First-principles data

formula  system  theory  remark  core-level W 4f7/2 binding energy (from the Fermi level, calibrated to one measured line) [eV]  core-level W 4f7/2 binding-energy shift (relative to the substrate's own line) [eV]
clean W(110)  surface W atom (bonded to 10 W, and to N of the adsorbate; 0.1 Å above the adsorbate-free surface's top heavy atom) beside intact adsorbed SiMe3(NMe2), adsorbate coverage of 0.88 per nm²  RPBE ΔSCF on r2SCAN+rVV10 geometries  its lab check passed, but had no case like this  31.29  -0.10